Simulation summary

r²SCAN run on Ge, substitutional Bi adjacent to substitutional C, at the measured lattice, charge +1, C3v symmetry, atom: the defect's C, with 3 Ge and 1 Bi as neighbours finished: Einstein frequency along the stiffest axis (all other atoms fixed) = 513 cm-1, Einstein wavenumber along the intermediate principal axis (all other atoms fixed) = 512 cm-1, Einstein wavenumber along the softest principal axis (all other atoms fixed) = 456 cm-1
r2SCAN+rVV10//rev-vdW-DF2 run on reaction RhCp(CO)2* → Rh(cyclo[CCHCHCHCH])(CO)2* + H* on Rh(211) precovered with 1.7 (Cp) per nm², surface cell area 1.78 nm² (remark: the same calculation in rev-vdW-DF2 missed its lab check on clean surfaces' barriers; the layer rearranges into a higher form than its reference, and a lower one may exist; an adsorbate's ring lies on the surface, and has nearly left its metal; the search may have missed a lower arrangement of the layer; the barrier may be too low, as DFT didn't follow the whole path; DFT didn't follow the whole path; the saddle is mainly another motion than the bond's breaking; the slab's lower magnetic state isn't used) finished: energy barrier for the surface reaction from the adsorbed initial state = 0.63 eV
HSE06 at r2SCAN's lattice run on 3C-SiC (F-43m), substitutional P impurity at the Si site adjacent to a missing Si atom, 3C polytype, charge -1, Cs symmetry, local vibrational mode: the highest of 3, mainly a stretch of C-P (remark: may lie within the host's longitudinal optical band) finished: harm. freq. = 1003 cm-1
r2SCAN+rVV10 run on isolated Nb atom on defective free-standing ML 1H-MoTe2 (one V_Te, upper Te sublayer), adsorption minimum, atom coming from beneath the sheet finished: net Bader charge of Nb = 0.75 e, local magnetic moment on the Nb atom from Hirshfeld partitioning = 2.83 μ_B, total magnetisation = 5 μ_B, shortest Nb–Te interatomic distance = 2.68 Å, shortest Nb–Mo interatomic distance = 3.24 Å
HSE06//r2SCAN+rVV10 run on Br/Si(111), coverage 11.7 Br nm⁻², adsorbed on the clean 2×2 adatom/rest-atom reconstruction, reaction HBr(g) → Br(surface) + 1/2 H2(g), 1.53 nm² surface cell (remark: r2SCAN+rVV10 missed its lab check on metals; a rebuilt layer, which a real surface needn't reach; this coverage is unstable against its neighbours, or a lower structure was missed) finished: mean ΔE_rxn from zero up to this coverage = -1.03 eV
HSE06 on r2SCAN geometries run on GaP (space group F-43m) doped with 7.7×10²⁰ cm⁻³ S occupying 3.12% of the P sublattice, regularly spaced neutral dopants, constrained to the pristine r2SCAN cell, no SO coupling (remark: not checked against measurements) finished: host-core-aligned shift of the valence band maximum (VBM) with doping = -0.068 eV, VBM spectral weight = 98 %, S character at the top of the valence band = 1.4 %, change in CBM energy due to doping, with the host atom cores as reference = -0.085 eV, CBM spectral weight = 83 %, S character of the CBM = 4.5 %
LAK on r2SCAN geometries run on amorphous In-Ga-Zn oxide (In:Ga:Zn = 5:1:6), In atom (neighbours O at 2.11, 2.12, 2.13, 2.15 and 2.25 Å; nearest metal Zn at 2.99 Å; 2.02 Å from the defect) at an O vacancy with one H 2.4 Å away (charge 0; as H on metal; the missing O was bonded to 2 In and 2 Zn; the metals nearest to the vacant site are In at 1.8 Å, In at 2.0 Å, In at 2.5 Å, Zn at 2.5 Å and Zn at 2.8 Å) (remark: not checked against measurements; a learned potential made the glass; it may ionize in a larger cell; the isotropic part lacks core polarization; this form is never the stable one in HSE06) finished: isotropic part of the ¹¹⁵In hyperfine tensor = 736 MHz, ¹¹⁵In A-tensor principal value (smallest by absolute value) = 691 MHz, middle eigenvalue of the In-115 hyperfine matrix (ordered by magnitude) = 694 MHz, ¹¹⁵In hyperfine coupling tensor principal component (largest in magnitude) = 822 MHz
HSE06 run on GaN, substitutional S impurity at the N site adjacent to a missing Ga atom, charge -1, spin 1/2, about C1 symmetry, nucleus: Ga with 4 N at 1.93 to 1.96 Å, 1.93 Å from the atom with the most spin (remark: the isotropic part lacks core polarization) finished: principal value of A(⁶⁹Ga) closest to zero = -99.0 MHz, intermediate-magnitude principal value of the ⁶⁹Ga hyperfine tensor = -102 MHz, principal value of A(⁶⁹Ga) with the greatest magnitude = -102 MHz
rev-vdW-DF2 run on β-Si3N4(0001) functionalized with NH2 at 6.0/nm² and NH at 6.0/nm², band of the wag of NH2 bonded to N (one mode per cell) at the reacting site after the step N-MoF5* + N2H4 → N-MoF4(NHNH2)* + HF (earlier: MoF6 binds at N-H and loses F as HF; one surface proton had also moved), cell area 1.5 nm² (remark: such values missed their lab check in r2SCAN+rVV10; the product may have lower forms) finished: harm. freq. = 839 cm-1
LAK on r2SCAN geometries run on amorphous InGaO_x (In/Ga = 1/5), Ga atom (neighbours O at 1.81, 1.81, 1.82 and 1.96 Å; nearest metal Ga at 3.10 Å; 3.5 Å from the defect) at an O vacancy with one H 3.0 Å away (charge 0; as H on metal; the missing O was bonded to 3 Ga; the metals nearest to the vacant site are Ga at 1.6 Å, Ga at 1.8 Å, Ga at 2.2 Å, Ga at 3.5 Å and Ga at 3.5 Å) (remark: a learned potential made the glass; this form is never the stable one in HSE06) finished: s-orbital spin population in the atom's PAW sphere = 0.003 electrons, spin-up minus spin-down p occupancy of the atom's PAW sphere = 0.005 electrons, spin-up minus spin-down d occupation in the atom's PAW sphere = 0.001 electrons
r²SCAN run on Cl_O-doped MgZnO2 (Pmc21) at 3.12% site fraction, 1.3×10²¹ Cl/cm³, ordered alloy, periodic array of neutral dopants, site beside 2 Mg and 2 Zn, at the undoped r2SCAN lattice, site symmetry m, no spin-orbit coupling (remark: not checked against measurements; another form is close in energy, and other methods may prefer it) finished: free electrons per dopant = 1
r2SCAN+rVV10 run on a-SiO2 (1.4 free OH nm⁻²), etch step (*O)SiF3 + HF(g) + HF(g) → *OH + HF(g) + SiF4(g) (HF breaking the last Si-O back bond, with a second HF as the proton's relay; once the site has reacted with 2 HF), Si site with initial Si-F bond lengths of 1.56, 1.57 and 1.58 Å and Si-O of 1.59 Å, cleavage of the 1.59 Å bond, 1.45 nm² surface cell (remark: one patch of a glass that a learned potential made; one site of one small amorphous model; the surface is metastable, as it has a lower form) finished: lower bound for the imaginary wavenumber at the transition state = 631 cm-1
PBEsol ΔSCF on r2SCAN+rVV10 geometries run on hydroxylated anatase TiO2(001), with 4.7 terminal OH per nm², C atom (in C2H5O; bonded to 2 H, O and C) of the adsorbed product of the step OH* + EtOH → OEt* + H2O, coverage 0.78 per nm² (remark: not checked against measurements; the real surface's full reconstruction is left out; the product may have lower forms) finished: core-level C 1s binding-energy shift relative to C bonded to 2 H, O and C in gaseous EtOH = -0.70 eV
RPBE on rescaled r2SCAN geometries run on ZrAl3 (I4/mmm), free-standing (101) slab, 2 nm thick,, D0_23, 41 layers, both faces aluminum-terminated, cutting plane 0.49 Å above the next aluminum layer finished: DOS at E_F = 0.472 states/(eV atom)
ωB97M-V//ωB97X-D3(BJ) run on gas-phase conversion of SiH3F to SiH4 via protonolysis by H2 with release of HF (remark: this method missed its lab check on activation energies) finished: enthalpy barrier at 298 K with respect to the free reactants on the singlet potential energy surface = 240.0 kJ/mol
r2SCAN on HSE06 geometries run on HfSiO4 (I41/amd), Co on Hf's site, charge -1, spin 2, about C2v symmetry, nucleus: Si with 4 O at 1.61 to 1.62 Å, 2.79 Å from the atom with the most spin finished: net unpaired spin inside the atomic Voronoi polyhedron = 0.000 electrons